Computed values

the reaction CH3OH* → CH3O* + H* on Mo(321) precovered with 2.7 CH2CHCH2 per nm², 1.11 nm² cell by r2SCAN+rVV10//rev-vdW-DF2 (remark: the same calculation in rev-vdW-DF2 missed its lab check on clean surfaces' barriers; any barrier to entering the layer is left out) => energy of the transition state relative to the gas-phase reactant -0.63 eV
SiO$_2$ film on Si$_3$N$_4$, N atom (bonded to 1 H at 1.01 Å and 2 Si at 1.70 to 1.74 Å; 5.1 Å from the defect's centre; 2.9 Å into the amorphous Si3N4 from the other interface) at an N vacancy (charge -3; 5.8 Å into the amorphous Si3N4 from the interface) in a stack by HSE06 ΔSCF (remark: atoms' shifts narrowly missed their lab check; one small model of the interface; atoms move off their sites; a lower structure may be missing) => core-level N 1s binding-energy shift (relative to the mean line inside the amorphous Si3N4 without the defect) -0.27 eV
fivefold site of GaF$_3$(01-12), reaction Ga(N2H4)* + 3 F* → Ga vacancy + GaF3(N2H4)(g) at a top Ga atom (originally bonded to 5 F), simulation cell with a 2.01 nm² cross-section parallel to the surface by RPBE//r2SCAN+rVV10 (remark: not checked against measurements) => desorption energy of the etch product 2.59 eV
vitreous LaAlO$_3$, one H2 molecule, at one cell's bottleneck, in a ring of 2 Al, 2 La and 4 O atoms, centred 1.13 Å from the nearest atom of the undisturbed glass, closest contact H to O 1.87 Å, at the transition state by r2SCAN+rVV10 (remark: a learned potential made the glass; bonds of the glass change; for the intact gas, which may also react with the glass) => harmonic wavenumber of the guest with the glass held still (highest mode) 4100 cm-1, harmonic wavenumber of the guest with the glass held still (2nd highest mode) 1050 cm-1, harmonic wavenumber of the guest with the glass held still (3rd highest mode) 790 cm-1, harmonic wavenumber of the guest with the glass held still (4th highest mode) 760 cm-1, harmonic wavenumber of the guest with the glass held still (5th highest mode) 510 cm-1
NiSi$_2$ [No. 225], single additional Ir atom, in a Ni site, the original Ni pushed off it by r2SCAN meta-GGA => Bader charge of Ir -2.28 e, magnetic moment of Ir 0 μB, relaxation volume 12.4 Å³, shortest Ir-Si distance 2.42 Å, shortest Ir-Ni distance 2.81 Å
MgO [No. 225], zinc incorporated on the magnesium sublattice (Zn$_\text{Mg}$), charge +1, spin 1/2, about D2h symmetry, nucleus: Mg with 6 O at 2.06 to 2.23 Å, 2.23 Å from the atom with the most spin, mean of 2 alike by r2SCAN on HSE06 geometries => quadrupole coupling eQVzz/h of ²⁵Mg 4.90 MHz, net spin on the atom (in its Voronoi cell) 0.003 electrons
C [Fd-3m], interstitial C, charge +1, D2 but nearly D2d symmetry by PBEsol at r2SCAN's lattice => bond length C-C (the shortest at the defect) 1.288 Å
c-Si, gallium-chromium pair (Ga$_\text{Si}$–Cr$_\text{i}$), charge +1, spin 2, about Cs symmetry, nucleus: Si with 4 Si at 2.33 to 2.42 Å and 1 Cr at 2.52 Å, 2.52 Å from the atom with the most spin, mean of 2 alike by PBEsol on HSE06 geometries => net spin on the atom (in its Voronoi cell) 0.093 electrons
elementary step C$_2$H$_4$* + O* → CH$_2$CH* + OH* on Rh(100) by rev-vdW-DF2 (remark: not checked against measurements) => reaction energy (each species adsorbed separately) -0.23 eV
h-BN [P63/mmc], Be on B's site next to a vacancy of N, at the measured lattice, charge 0, atom: Be with 2 N at 1.56 Å, part of the defect by r2SCAN ΔSCF (remark: such values missed their lab check, which had only other elements; functionals differ on Be's initial-state shifts) => initial-state part of the Be 1s shift (relative to Be on B's site at charge -1) 3.11 eV, final-state (screening) part of the Be 1s shift (relative to Be on B's site at charge -1) -0.31 eV
MoSi$_2$ [No. 139], atomic site-swapping disorder, long-range order parameter S = 0.76 (S = 1 fully ordered, S = 0 fully random), ferromagnetic starting moments by DFT (PBEsol) (remark: run without spin, though such a defect may be magnetic; relaxed without spin) => rough share of the projected density of states at the Fermi level (on Mo) 81 %, rough share of the projected density of states at the Fermi level (on Si) 19 %
ZrO$_2$ in the polar orthorhombic Pca2_1 structure with N substituted on 3.12% and Cl on 3.12% of the anion sites, Pbcm-mediated uniform switching, O displaced through the metal planes, Zr$_{32}$O$_{60}$N$_2$Cl$_2$ supercell, no external stress by r2SCAN+rVV10 => mean travel of the anions relative to the cations 0.674 Å, effective charge of an anion over its travel -2.00 e
HfS$_2$ (P-3m1) with V replacing 4.17% of the Hf atoms, i.e. 6.2×10²⁰ V atoms per cm³, ordered uncharged dopants in a bulk layered crystal, r2SCAN+rVV10-optimized lattice of the undoped material, spin-orbit effects ignored by TASK on r2SCAN+rVV10 geometries (remark: not checked against measurements) => mean energy of the lowest minority-spin V d level in the conduction band (above the valence band edge) 2.08 eV, bottom of the lowest minority-spin V d level in the conduction band (above the valence band edge) 1.72 eV, top of the lowest minority-spin V d level in the conduction band (above the valence band edge) 2.47 eV, filling of the lowest minority-spin V d level in the conduction band 0.0 %, share on V of the lowest minority-spin V d level in the conduction band 55 %
polar o-ZrO$_2$ co-doped with cation-site Y (3.12%) and anion-site H (1.56%), fully relaxed (zero stress), one Zr$_{31}$YO$_{63}$H SQS realization, single ferroelectric domain, Voigt axes 1 ∥ long lattice vector and 3 ∥ P counted from fluorite by r2SCAN meta-GGA (remark: not checked against measurements) => elastic constant C44 84 GPa, elastic constant C55 81 GPa, elastic constant C66 117 GPa
low-cristobalite SiO$_2$(101) (single-silanol coverage: 4.9 nm⁻²), band of the Hf-O stretch of OH bonded to Hf (mixed with the motion of the slab's own bonds; the higher in wavenumber of 2 such; one mode per cell) at the reacting site before the step O-Hf(C5H5)(OH)2* + H2O → O-Hf(OH)3* + CpH (earlier: HfCp(NMe2)3 binds at O-H and loses NMe2 as HNMe2, then H2O replaces the grafted group's NMe2 with OH, releasing HNMe2 (twice)), cell covering 1.6 square nanometres by DFT (PBEsol) => mean length of the stretching bonds 1.943 Å
CO adlayer on the Al/Cu-terminated (101) surface of θ-CuAl$_2$, 1.41 nm² of surface per periodic cell by RPBE//rev-vdW-DF2 (remark: not checked against measurements; the surface itself rearranges) => mean adsorption energy per adsorbate (negative if bound) (8.5 per nm²) -0.22 eV, mean adsorption energy per adsorbate (negative if bound) (10.7 per nm²) -0.18 eV, mean adsorption energy per adsorbate (negative if bound) (12.8 per nm²) -0.10 eV
amorphous phase of In-Ga-Zn-O with 1:3:6 cation stoichiometry, O atom (of a hydroxyl; neighbours Zn at 2.01 Å (which has 4 O), Zn at 2.01 Å (4 O), Ga at 2.03 Å (5 O); H at 0.997 Å; 1.0 Å from the defect) at interstitial H (charge +1; as a hydroxyl; nearest metals Zn at 2.3 Å, Zn at 2.4 Å, Ga at 2.5 Å, Zn at 2.6 Å and Ga at 2.7 Å), 1 eV broadening applied, energy calibrant: measured ZnO peak by r2SCAN with a full core hole (remark: not checked against measurements; a learned potential made the glass) => peak cross-section of the O K-edge absorption (1st of 2 peaks) 0.91 Mb, peak cross-section of the O K-edge absorption (2nd of 2 peaks) 1.77 Mb
amorphous In-Ga-Zn oxide (In:Ga:Zn = 5:1:3), O atom (bonded to 1 In, 1 Ga and 1 Zn; to 1 In and 2 Zn without the defect; 1.63 Å from the defect) at interstitial H (charge -1; as a hydroxyl; nearest metals Zn at 2.3 Å, In at 2.6 Å, Ga at 2.8 Å, In at 2.9 Å and Zn at 3.0 Å) by r2SCAN meta-GGA (remark: not checked against measurements; a learned potential made the glass; it may ionize in a larger cell; metals trap two of the electrons, and in HSE06 such forms are almost never as stable as charge +1; without the cell's charged background, about 0.2 eV higher per unit of positive charge; with the core hole its sign may differ) => initial-state O 1s binding-energy shift (relative to its element's mean in the defect-free film) -0.43 eV, initial-state O 1s binding-energy shift (relative to the same atom without the defect) -0.44 eV
bare monoclinic HfO$_2$(001) substrate, ordered monolayer of the sulfonic acid C10H5F17O3S (R-SO3H → RSO3* + H*, R = 1H,1H,2H,2H-perfluorodecyl, H* on a surface anion), coverage 1.9 molecules nm⁻², 1 per surface cell by rev-vdW-DF2 (remark: this kind of calculation missed its lab check; such tilts were far too large; includes a rearrangement of the surface) => tilt of the tails from the surface normal 63 degrees
Cl interstitial in amorphous In-Ga-O (In:Ga = 3:1), site where it sits as a chloride ion in charge state -1, Cl bonded to two In atoms at 2.56 and 2.60 Å, E$_F$ at the CBM, relative to ½Cl$_2$ by r2SCAN meta-GGA (remark: a learned potential made the glass; not checked against measurements; one site in one model) => formation energy (charge -1) -0.22 eV
amorphous In-Ga-Zn oxide (In:Ga:Zn = 2:1:2), In atom (with a share of the trapped electrons; neighbours O at 2.08, 2.10 and 2.12 Å; nearest metal Zn at 2.56 Å; 5.11 Å from the defect) at interstitial H (charge -1; as a hydroxyl; nearest metals Zn at 2.6 Å, Zn at 2.7 Å, In at 2.7 Å, Ga at 3.0 Å and Zn at 3.2 Å) by LAK ΔSCF on r2SCAN geometries (remark: not checked against measurements; a learned potential made the glass; it may ionize in a larger cell; metals trap two of the electrons, and in HSE06 such forms are almost never as stable as charge +1; includes a lasting rearrangement of the glass; without the cell's charged background, about 0.2 eV higher per unit of positive charge) => core-level In 3d binding-energy shift (relative to its element's mean in the defect-free film) -0.70 eV
W [Pm-3n], Nb migration by the vacancy mechanism, on W's site, paired with a vacancy of W by RPBE on r2SCAN geometries (remark: the same calculation in r2SCAN missed its lab check on differences between solutes) => activation energy of diffusion with equilibrium vacancies 6.37 eV, activation energy of diffusion at a fixed vacancy concentration 2.90 eV
gaseous GaH2(NEt2), name: (diethylamido)dihydridogallium by binary-encounter-Bethe (BEB) theory on Hartree-Fock orbitals with an ωB97M-V threshold (remark: this method missed its lab check) => peak total electron-impact ionization cross section 16.6 Å²
bare C54-phase TiSi$_2$(001), N atom (bonded to 2 C and Sn; one of 2 alike) of intact adsorbed Sn(NMe2)4, surface coverage 0.64 nm⁻² by r2SCAN ΔSCF on r2SCAN+rVV10 geometries (remark: its lab check passed, but had no case like this; the thin slab distorts; the surface is metastable, as it has a lower form; partly dissociated, with a bond stretched by over 18%; at best metastable, as a reacted form is lower) => core-level N 1s binding energy (from the Fermi level, calibrated to one measured line) 397.81 eV
bare Ru(0001) surface, C atom (in C6H18HfN3; bonded to 3 H and N; C-N 1.45 Å; one of 5 alike) of the adsorbed product of the step Hf(NMe2)4 → Hf(NMe2)3* + NMe2*, surface coverage 0.99 nm⁻² by RPBE ΔSCF on r2SCAN+rVV10 geometries (remark: not checked against measurements; the product may have lower forms; the hole is probably overscreened in this small cell; a charge-transfer final state, so the main line may lie higher) => core-level C 1s binding-energy shift (relative to C bonded to 3 H and N in gaseous Hf(NMe2)4, a mean over 8 such atoms, after adding the adsorbate-free surface's work function) 0.36 eV
ordered Hf$_{0.5}$Zr$_{0.5}$O$_2$ [No. 7], lanthanum-lanthanum pair (La$_\text{Hf}$–La$_\text{Zr}$), ordered alloy, lowest-energy configuration for each charge state by HSE06 hybrid DFT (remark: the pair may not be bound; not checked against measurements) => change in formation energy at a hydrostatic volume change of -1.5% (charge -2, Fermi level at the valence band top) 608 meV, change in formation energy at a hydrostatic volume change of +1.5% (charge -2, Fermi level at the valence band top) -577 meV, change in formation energy at -2% biaxial strain in the (001) plane (charge -2, Fermi level at the valence band top) 970 meV, change in formation energy at +2% biaxial strain in the (001) plane (charge -2, Fermi level at the valence band top) -943 meV, change in formation energy at -1% strain under uniaxial stress along [100] (charge -2, Fermi level at the valence band top) 112 meV, change in formation energy at +1% strain under uniaxial stress along [100] (charge -2, Fermi level at the valence band top) -109 meV
amorphous InGaZnO4, O atom (neighbours Ga at 1.83 Å (which has 4 O), Zn at 1.93 Å (4 O), Zn at 1.98 Å (5 O); 3.64 Å from the defect) at an O vacancy with one H 4.0 Å away (charge -1; as H on metal; the missing O was bonded to 1 In, 1 Ga and 1 Zn; the metals nearest to the vacant site are Ga at 1.4 Å, In at 1.7 Å, Zn at 2.2 Å, Zn at 3.3 Å and In at 3.5 Å) by HSE06 on r2SCAN geometries (remark: such values missed their lab check; a learned potential made the glass; metals trap two of the electrons, and in HSE06 such forms are almost never as stable as charge +1) => quadrupole coupling C_Q of ¹⁷O 4.58 MHz, field-gradient asymmetry η 0.39
gas-phase ligand exchange NbH3Cp2 + Zn(C2H5)2 → NbH2(C2H5)Cp2 + ZnH(C2H5) by ωB97M-V//ωB97X-D3(BJ) (remark: not checked against measurements) => activation enthalpy at 298 K (from separated reactants, singlet path) 136.4 kJ/mol
WC [P-6m2], S migration by the interstitial mechanism, at rest S takes a site of C and pushes that atom out, in the fastest direction, within the (001) plane, under 1 bar each of H2S and H2, as if the solution stayed dilute and no compound formed by r2SCAN + harmonic transition-state theory (remark: not checked against measurements; the small cell strains the saddle, raising its energy; a lower path may have been missed) => log10 of the permeability in atoms/(m s) (100 °C) -120.9, log10 of the permeability in atoms/(m s) (400 °C) -58.3, log10 of the permeability in atoms/(m s) (800 °C) -29.1
RhSi [Pnma], Mg migration by the vacancy mechanism, on Si's site, paired with a vacancy of Si, axes b < a < c by PBEsol on r2SCAN geometries (remark: not checked against measurements) => solute-vacancy binding energy (positive if they attract) 0.22 eV
rutile SnO$_2$ [No. 136], gallium-antimony pair (Ga$_\text{Sn}$–Sb$_\text{Sn}$), lowest-energy configuration for each charge state by HSEsol (remark: not checked against measurements) => lowest principal value of the elastic dipole (positive if it expands the crystal) (charge 0) -13.4 eV, middle principal value of the elastic dipole (positive if it expands the crystal) (charge 0) -11.0 eV, highest principal value of the elastic dipole (positive if it expands the crystal) (charge 0) -7.4 eV
gaseous NbF5(thf), name: pentafluoro(tetrahydrofuran)niobium by binary-encounter-Bethe (BEB) theory on Hartree-Fock orbitals with an ωB97M-V threshold (remark: not checked against measurements) => electron-impact ionization rate coefficient (Maxwellian electrons, kT = 2 eV) 7.7e-17 m³/s, electron-impact ionization rate coefficient (Maxwellian electrons, kT = 3 eV) 1e-15 m³/s, electron-impact ionization rate coefficient (Maxwellian electrons, kT = 5 eV) 1e-14 m³/s, electron-impact ionization rate coefficient (Maxwellian electrons, kT = 10 eV) 7.8e-14 m³/s